Computed values

[r²SCAN] Tl2LaAcTe3Se (space group Cm, #8), Cm order with 50% unlike pairs: orientationally averaged effective hole mass (harmonic average) = 0.304 m0, energy relative to the ordered Pm structure = 4.582 meV/atom
[TASK] Cs3SO4H (space group P-43m, #215), +2% uniaxial strain along [111], other dimensions held: orientationally averaged effective hole mass (harmonic average) = 0.728 m0
[r²SCAN] Li2TeF6 (space group P-31c, #163): orientationally averaged effective hole mass (harmonic average) = 9.101 m0, energy measured from that of the P-31m ordering with an unlike-pair fraction of 67% = 58.99 meV/atom
[PBEsol] MgCa4Te5 (space group R-3m, #166), at 1.5 GPa: orientationally averaged effective hole mass (harmonic average) = 0.328 m0
[r²SCAN] Sr3Ga3Ge2NbO14 (space group P321, #150) (remark: doubtful): orientationally averaged effective hole mass (harmonic average) = 3.277 m0
[rVV10] C2H6Cd (space group P21/c, #14), at 1 GPa (remark: doubtful): orientationally averaged effective hole mass (harmonic average) = 2.015 m0
[r²SCAN] La3CuHfSe7 (space group P63): orientationally averaged effective hole mass (harmonic average) = 1.114 m0
[PBEsol] ordered KAl0.5Ga0.5S2 (space group C2, #5) (remark: doubtful): orientationally averaged effective hole mass (harmonic average) = 2.385 m0
[PBEsol+D3] CSe2 (space group P42/mnm, #136), +2.25% shear strain between [110] and [001] (remark: doubtful): orientationally averaged effective hole mass (harmonic average) = 0.956 m0
[PBEsol] Al4SiO8 (space group C2/m, #12), -3.6% biaxial strain in the (001) plane: orientationally averaged effective hole mass (harmonic average) = 3.012 m0, mean in-plane stress σ∥ (positive = tensile) = -11.78 GPa
[PBEsol] Ta2Bi4O11 (space group P-1, #2): orientationally averaged effective hole mass (harmonic average) = 2.654 m0
[r²SCAN] K3SeO4F (space group I4/mcm, #140), +2.25% shear strain between [100] and [001] (remark: doubtful): orientationally averaged effective hole mass (harmonic average) = 3.031 m0
[LDA] C8H20Cu2I2N4S4 (space group P-1, #2) (remark: doubtful): orientationally averaged effective hole mass (harmonic average) = 5.643 m0
[GAM] La2MgSiSe6 (space group R-3, #148): orientationally averaged effective hole mass (harmonic average) = 0.426 m0
[BEEF-vdW] ordered InAl0.5Ga0.5Se3 (space group P1, #1), +2.25% uniaxial strain along [001] (remark: doubtful): orientationally averaged effective hole mass (harmonic average) = 0.449 m0
[LDA] C4H10S (space group P1, #1): orientationally averaged effective hole mass (harmonic average) = 3.911 m0
[LDA+SOC] AlPGeS (space group P3m1), on the lattice of AlPSiS: orientationally averaged effective hole mass (harmonic average) = 0.453 m0
[r²SCAN] InScZn3Se6 (space group R3, #146): orientationally averaged effective hole mass (harmonic average) = 0.701 m0
[LDA] C2Cl16Si6 (space group P-1, #2), at 1.5 GPa (remark: doubtful): orientationally averaged effective hole mass (harmonic average) = 3.072 m0
[GAM] C6Cl2N2S4 (space group P21/c, #14) (remark: doubtful): orientationally averaged effective hole mass (harmonic average) = 3.780 m0
[PBEsol] Sr2SH2 (space group P-3m1, #164): orientationally averaged effective hole mass (harmonic average) = 0.540 m0, modulus of rigidity (Hill average) = 28.60 GPa, polycrystalline Young's modulus (Hill) = 70.81 GPa, elastic constant C11 = 79.48 GPa, elastic constant C12 = 23.73 GPa
[rev-vdW-DF2] Zr2HfS3Se3 (space group R3, #146), -1.5% uniaxial strain along [11-20], other dimensions held: orientationally averaged effective hole mass (harmonic average) = 0.277 m0, strain energy Es = 2.221 meV/atom, longitudinal stress in uniaxial tension (+) or compression (−) = -1.916 GPa
[LDA] Bi2Te3 (space group P-3m1, #164), -1% biaxial strain in the (0001) plane: orientationally averaged effective hole mass (harmonic average) = 0.413 m0 [measured: unstrained Bi2Te3 (R-3m): hole mass = 0.2 m_e (300 K)]
[r2SCAN+rVV10] ordered PbSn3Se3.5S0.5 (space group Cm, #8), +2% biaxial strain in the (010) plane, other dimensions held: orientationally averaged effective hole mass (harmonic average) = 0.274 m0, strain energy Es = 3.155 meV/atom, mean in-plane stress σ∥ (positive = tensile) = 0.900 GPa
[GLLB-SC] Ga2TeSe4 (space group I4/m), +1% uniaxial strain along [001]: orientationally averaged effective hole mass (harmonic average) = 1.329 m0
[vdW-DF2] ordered ZnS0.6Se0.4 (space group R3m, #160), -1.5% uniaxial strain along [0001]: orientationally averaged effective hole mass (harmonic average) = 0.344 m0, strain energy Es = 1.582 meV/atom, longitudinal stress in uniaxial tension (+) or compression (−) = -1.357 GPa
[r²SCAN] ordered Ba0.5Ca0.5Sc2O4 (space group F-43m, #216): orientationally averaged effective hole mass (harmonic average) = 1.907 m0
[SCAN+rVV10] BiScS3 (space group R3c, #161): orientationally averaged effective hole mass (harmonic average) = 0.990 m0
[PBEsol] SnSi4O9 (space group C2, #5), at 3 GPa: orientationally averaged effective hole mass (harmonic average) = 2.647 m0
[PBEsol] TaCs3Se4 (space group I-42m, #121): orientationally averaged effective hole mass (harmonic average) = 1.869 m0
[mBJ] C (space group C2/m): orientationally averaged effective hole mass (harmonic average) = 0.537 m0 [measured: C (diamond, Fd-3m): hole mass = 0.75 m_e (298 K)]
[HSE06] MgGe2Sn2O5 (space group Cm, #8) (remark: doubtful: the cell's symmetry or starting geometry may have kept it from a lower structure): orientationally averaged effective hole mass (harmonic average) = 1.413 m0